Calculated properties

[r2SCAN+rVV10] tetragonal (P42/nmc) Hf0.5Zr0.5O2 with Ti on 9.38% of the cation sites, stress-free, one quasi-random Zr15Hf14Ti3O64 cell (remark: not checked against measurements; the tetragonal cell is distorted, and is tetragonal only on average): isotropic aggregate bulk modulus, (KV + KR)/2 = 88 GPa, Hill shear modulus, GH = 34 GPa
[r2SCAN+rVV10] tetragonal (P42/nmc) ZrO₂ co-doped with La on 6.25% and Gd on 6.25% of the cation sites, with compensating vacancies on 3.12% of the O sites, unstressed, disorder represented by a single Zr₂₈La₂Gd₂O₆₂ quasirandom cell (remark: not checked against measurements): isotropic aggregate bulk modulus, (KV + KR)/2 = 195 GPa, Hill shear modulus, GH = 69 GPa
[r2SCAN+rVV10] (Y, Nb) co-doped monoclinic HfO₂ (P21/c) with 6.25% Y and 6.25% Nb on the cation sites, unstressed, disorder represented by a single Hf₂₈Y₂Nb₂O₆₄ quasirandom cell (remark: not checked against measurements): isotropic aggregate bulk modulus, (KV + KR)/2 = 181 GPa, Hill shear modulus, GH = 99 GPa
[r2SCAN+rVV10] tetragonal Hf₀.₅Zr₀.₅O₂:Ga,Ta (P42/nmc, 3.12% Ga and 3.12% Ta relative to all cations), unstressed, disorder represented by a single Hf₁₅Zr₁₅GaTaO₆₄ quasirandom cell (remark: not checked against measurements): isotropic aggregate bulk modulus, (KV + KR)/2 = 196 GPa, Hill shear modulus, GH = 56 GPa